{"compound": "Si: the Si(001) surface with 1 Ge and 3 H added, structure 56fc4d", "method": "r2SCAN", "energy relative to the starting structure [eV]": -0.37}